Computed values

hexagonal B2InSeZr4 (P-6m2) was studied in LDA, where its V/N equals 17.8 A^3/atom.